First-principles data

Task: estimate the DFT (r2SCAN) result for the C-N pair (C off-centre on a vacant Ni site and N off-centre on a vacant Ni site) in NiSi (space group Pnma) (MnP type structure, 96-site supercell) (remark: the two sharing one site, which wasn't tried, may be lower).
Answer: C-N distance (in the most stable configuration found) 2.80 Å